1. Sn2In3RhLa3 (space group P-62m): PET-OMat-S (machine-learned potential) ΔEf -0.72 eV atom⁻¹
2. In4PdY5 (space group P4/mmm): PET-OMAD-S (machine-learned potential) ΔEf -0.63 eV atom⁻¹